Computed values

We ran MACE-MPA-0 (machine-learned potential) on Ti2CuAl3 [P3m1] and found that its enthalpy of formation is -0.14 eV atom⁻¹. When Sc₄Ni₃PtPd₄Zn₂Cd₂ [Fmm2] is calculated with MACE-MPA-0 (machine-learned potential), the enthalpy of formation is -0.61 eV atom⁻¹. When Se₅S₃ [P1] is calculated with HSE06+D3(BJ) (remark: doubtful: it includes the strain energy of another functional's geometry), the enthalpy of formation is 0.08 eV atom⁻¹. When a sheet of Ti₂Pt₃S₅Se₅ [Cm] (1L nanosheet) is calculated with rVV10, the enthalpy of formation is -0.63 eV atom⁻¹.